GGA-PBEsol predicts that the band of the bend of OH bonded to Si (the 3rd highest in wavenumber of 3 such; one mode per cell) at the reacting site after the step O-SiH2I* + H2O → O-SiH2(OH)* + HI (earlier: SiH2I2 binds at O-H and loses I as HI) on OH-terminated α-cristobalite SiO2(101) with 4.9 single Si-OH groups per nm² (cell area 1.6 nm²) (remark: not checked against measurements; the product may have lower forms; rough, from few k-points) has an IR intensity per cell summed over both in-plane directions of 130 km/mol.

r2SCAN+rVV10 gives the band of the twist of SiH2 bonded to two Si (mixed with the motion of the slab's own bonds; one mode per cell) at the reacting site after the step SiH2(g) → SiH2* (at the two atoms of one dimer (bare Si and bare Si)) on Si(001)-2×1 surface without adsorbates (cell area 2.4 nm²) (remark: not checked against measurements; this method's intensities are noisy on Si and Ge, and weak ones by twofold or more; the product may have lower forms) an infrared band strength per cell for out-of-plane polarisation of 0.0 km/mol.